DFT (r2SCAN) gives calciotantite (CaTa4O11) a static permittivity that screens a point charge of 36.9.
r²SCAN+rVV10 predicts that CuZn2GaTe4 in I-42m has a static permittivity that screens a point charge of 11.5.
DFT (r2SCAN) predicts that SrAu2O4 in I4_1/a has a static permittivity that screens a point charge of 9.5.
DFT (r2SCAN) predicts that Mg2Te3O8 in C2/c has a static permittivity that screens a point charge of 13.2.
DFT (r2SCAN) gives Dy6MoO12 in R-3 a static permittivity that screens a point charge of 26.0.
r²SCAN+rVV10 predicts that Zn3BeTe4 in I-42m has a static permittivity that screens a point charge of 9.9.
DFT (r2SCAN) gives M-type holmium tantalate a static permittivity that screens a point charge of 17.6.
r²SCAN+rVV10 predicts that K2ZnTe2 in Ibam has a static permittivity that screens a point charge of 7.8.
r²SCAN+D3 predicts that tetraarsenic trisulfide in Pnma has a static permittivity that screens a point charge of 6.1.